Calculated properties

Compound; Symmetry; System; Method; Remark; Result
cubic FeAl; No. 221; slip along [001] on the (110) plane; LDA on r2SCAN geometries; "not checked against measurements; the true top may lie between two points"; unstable stacking fault energy (also relaxed sideways) 882 mJ/m²
tetragonal GeO2; No. 136; slip along [001] on the (110) plane, glide plane in the 0.70 Å interlayer gap; HSE06 on r2SCAN geometries; not checked against measurements; unstable stacking fault energy (relaxed only along the normal) 2102 mJ/m²
CdTe; F-43m; slip by 1/2[1-10] on (110); HSE06 on r2SCAN geometries; not checked against measurements; unstable stacking fault energy (also relaxed sideways) 456 mJ/m²
hexagonal Y; No. 194; γ-line for a rigid shift of 1/3[2-1-10] on the (0001) plane; PBEsol on r2SCAN geometries; not checked against measurements; unstable stacking fault energy (relaxed only along the normal) 358 mJ/m²
CdSe; P63mc; slip by 1/3[-12-10] on (10-10), between atomic planes 1.25 Å apart, between its closer planes; HSE06 on r2SCAN geometries; not checked against measurements; unstable stacking fault energy (also relaxed sideways) 779 mJ/m²
V2AlC; P63/mmc; slip by 1/3[11-20] on (0001), between atomic planes 2.16 Å apart; LDA on r2SCAN geometries; not checked against measurements; unstable stacking fault energy (relaxed only along the normal) 1813 mJ/m²
cubic SiC; No. 216; γ-line for a rigid shift of 1/6[11-2] on the (111) plane, glide set, 3% tensile strain normal to the slip plane, including the work done against the constant normal stress; LDA on r2SCAN geometries; not checked against measurements; "unstable stacking fault energy (relaxed only along the normal) 2784 mJ/m²; fault energy after the whole slip (relaxed only along the normal) -25.6 mJ/m²"
cubic Au; No. 225; γ-line for a rigid shift of 1/6[11-2] on the (111) plane, ε_zz = +3% (z ∥ plane normal), enthalpy at the corresponding fixed σ_zz; PBEsol on r2SCAN geometries; not checked against measurements; "unstable stacking fault energy (relaxed only along the normal) 51.9 mJ/m²; fault energy after the whole slip (relaxed only along the normal) 14.2 mJ/m²"